Calculated properties

When WTiSi2 in P-6m2 is calculated with PET-OMAD-S (machine-learned potential) (remark: without LO-TO splitting), the top zone-centre optical mode is 431 cm^-1. We ran PBEsol on W on the Nb site in MnNbO4 in Cmmm (site fraction 1/6) (remark: doubtful) and found that its net spin magnetic moment per cell is 0.183 μ_B and its largest local magnetic moment (spin contribution) is 3.300 μ_B. When neutral O in an interstitial position in Fe in I4/mmm (32-atom supercell) is calculated with PBE, the D(E) averaged from about 0.4 eV below to about 0.4 eV above EF is 1.261 states/eV per atom, the spin polarisation of the electronic states near the Fermi level is 3.94 %, the net spin magnetic moment per cell is 4.123 μ_B and the largest local magnetic moment (spin contribution) is 1.720 μ_B. We ran PBE+D3(BJ) on a neutral vacant Hf site in α-HfNBr (24-atom cell, μi = μi(pure element)) and found that its formation enthalpy is 12.10 eV. We ran PBE on the CsCl-type MgRh (110) surface in Pm-3m (8.7 Å thin film) (remark: doubtful: it includes the strain energy of another functional's geometry) and found that its surface energy per unit area is 1.47 J/m2. When the L10 NiFe (101) surface in P4/mmm (10.3 Å thin film) is calculated with PBE, the D(E) averaged from about 0.2 eV below to about 0.2 eV above EF is 0.880 states/eV per atom, the spin polarisation of the electronic states near the Fermi level is -61.86 % and the largest local magnetic moment (spin contribution) is 2.796 μ_B. We ran LDA on the (11-20) surface of MgZnO2 in P-6m2 (3.5 Å film) and found that its surface energy per unit area is 1.47 J/m2. We ran revTPSS on Ni8GeSi3 in Pm (remark: doubtful: it includes the strain energy of another functional's geometry) and found that its formation energy is -0.56 eV atom⁻¹. When fluorite-type Al2Cu is calculated with rSCAN (remark: doubtful: it includes the strain energy of another functional's geometry), the formation energy is -0.22 eV atom⁻¹. In experiments on Al2Cu (I4/mcm), the formation enthalpy is -9.75 kcal/mol (298 K). We ran PBE on a neutral Al-on-Hf antisite (14-fold site) in Hf3Zr3Al2N2 in Amm2 (30-atom cell, from the pure elements) (remark: doubtful: it includes the strain energy of another functional's geometry) and found that its formation enthalpy is 1.45 eV. When In2AsO5 in P-1 is calculated with PBE, the mass density is 5.732 g/cm^3, the average distance from each atom to its closest neighbor is 1.888 angstrom, the unit-cell parameter a is 5.410 angstrom, the b-axis lattice constant is 6.584 angstrom, the c-axis lattice parameter is 7.098 angstrom and the average nearest-neighbor distance around As (CN = 4) is 1.715 angstrom. When a two-dimensional crystal of Sn2Ge2SeS7 is calculated with SCAN (remark: doubtful), the VBM depth below vacuum is 6.71 eV.